Within r2SCAN meta-GGA, an O atom (bonded to 2 In and 1 Zn; 3.81 Å from the defect) at an O vacancy (charge 0; the missing O was bonded to 3 In and 1 Ga; nearest metals In at 2.2 Å, Ga at 2.2 Å, In at 2.4 Å, In at 2.8 Å and In at 3.0 Å) in low-density a-InGaZnO4 (ρ = 5.53 g/cm³) (remark: such values missed their lab check; a learned potential made the glass) is found to have a quadrupole coupling C_Q of ¹⁷O of 4.36 MHz and a field-gradient asymmetry η of 0.71.